DFT results

Crystal  Space group  Functional  L* (CIELAB colour)  a* (CIELAB colour)  b*  Metric chroma C*$_{ab}$
tetragonal Hf$_2$CoZn  P4/mmm  r²SCAN  76  3  1  3